First-principles data

Compound	Symmetry	Functional	Remark	Result	experiment
Ba2LaWO6	P4/mnc	HSE06	-	calculated band gap 0.57 eV	-
Y4ZnTe3	Pm-3m	r2SCAN+rVV10	-	net magnetic moment 0.00 μB per atom	-
Ti4N	C2/m	r2SCAN	-	root-mean-square Fermi velocity 2.81 10⁵ m/s; plasma frequency along a 2.17 eV; plasma frequency along b 3.04 eV; plasma frequency along c 2.23 eV	-
Sr2Ga2O5	Pbam	r2SCAN with the gap of HSE06, with independent particles	-	film's extinction coefficient k at 193 nm 0.26; film's refractive index n at 193 nm 2.20	-
In2V2O7(210) surface	Fd-3m	r2SCAN	perhaps lowered by a distortion	surface energy 0.84 J/m²	-
ScCrOTe2	P-1	HSE06	-	calculated band gap 0.18 eV	-
rhombohedral FeF3	R-3c	r2SCAN+U	-	largest atomic moment 4.08 μB; magnetisation 0.00 T; lead of parallel spins over the best other order -135 meV per magnetic atom	ordered moment 4.45 μB (rhombohedral, for Fe, neutron diffraction), saturation magnetisation 0.004 T (300 K, weak net moment of antiferromagnet)
GeSb3Se6	R3	r2SCAN+rVV10	-	spin polarisation of the current, negative for the minority spin 0.00 %; root-mean-square Fermi velocity 3.08 10⁵ m/s; lowest plasma frequency of any direction 1.16 eV; resistivity times mean free path 63.0 10⁻¹⁶ Ω m²; resistivity times mean free path, along the best axis 53.9 10⁻¹⁶ Ω m²; resistivity times mean free path, along the worst axis 94.6 10⁻¹⁶ Ω m²	-